Calculations on Mg2V3O8 (P63mc) with HSE06 (remark: doubtful: the cells may differ in a second way, such as a distortion that only some of them made, so their differences needn't come from the stated change) yield an energy of formation of -2.67 eV/atom. With HSE06, we obtain for SrNi₂F₆ (P-31m) an energy of formation of -3.02 eV/atom. With optB88-vdW, we obtain for Pt₄SSe₇ (P3m1) (remark: doubtful: it includes the strain energy of another functional's geometry) an energy of formation of -0.36 eV/atom. With MACE-MPA-0 (machine-learned potential), we obtain for Ti₂PdCu (P4/mmm) (remark: doubtful: it relaxed to a cell whose proportions differ from the given one's by over 8%) an energy of formation of -0.28 eV/atom. Calculations on In2ScAlAs4 (R3m) with r²SCAN yield an energy of formation of -0.60 eV/atom. With rev-vdW-DF2, we obtain for ZrV₂N₃ (P4/nmm) (remark: doubtful: it includes the strain energy of another functional's geometry) an energy of formation of -1.34 eV/atom. Calculations on NbMo2Ru9 (P-3m1) with HSE06 yield an energy of formation of -0.06 eV/atom. Calculations on ZrAuAg₂ (Pmm2) with WC yield an energy of formation of -0.22 eV/atom. With rSCAN, we obtain for CaAuP (P6₃/mmc) an energy of formation of -0.99 eV/atom. Calculations on KAgCdS₂ (P2/c) with r²SCAN yield an energy of formation of -0.82 eV/atom. With PET-OMAD-S (machine-learned potential), we obtain for Rb4TeSe (P4/mmm) an energy of formation of -1.01 eV/atom. Calculations on AuGa (Pnma) with HSE06 (remark: doubtful: it relaxed to a cell whose proportions differ from the given one's by over 8%) yield an energy of formation of -0.23 eV/atom. Calculations on Ni₂AuSn (I4/mmm) with PBEsol yield an energy of formation of -0.14 eV/atom. With PET-OMAD-S (machine-learned potential), we obtain for InGa5P6 (P31m) an energy of formation of -0.36 eV/atom. With MACE-MPA-0 (machine-learned potential), we obtain for RbBiOTe (R3m) an energy of formation of -0.87 eV/atom. Calculations on SnAgGe (F-43m) with r²SCAN yield an energy of formation of 0.28 eV/atom. Calculations on AlB₂N₂P (I-4m2) with PET-OMAD-S (machine-learned potential) yield an energy of formation of -0.67 eV/atom. Calculations on Ca₄Zn₂SbAsBi₂ (Cm) with SCAN+rVV10 (remark: doubtful: it includes the strain energy of another functional's geometry) yield an energy of formation of -0.86 eV/atom. Calculations on AuCu4Sn (F-43m) with PBEsol yield an energy of formation of -0.01 eV/atom. With optPBE-vdW, we obtain for BaAuSi (P-6m2) an energy of formation of -0.62 eV/atom. Calculations on Hf₂PdTe₃Se₃ (R3) with r2SCAN+rVV10 yield an energy of formation of -0.91 eV/atom. With HSE06, we obtain for Rb₄Br₃I (Cmmm) an energy of formation of -1.87 eV/atom. Calculations on Mg2SeTe (P4/mmm) with PET-OMat-S (machine-learned potential) yield an energy of formation of -0.97 eV/atom. With LDA, we obtain for Na₃LiH₄Se₄ (P1) (remark: doubtful: it includes the strain energy of another functional's geometry) an energy of formation of -0.61 eV/atom.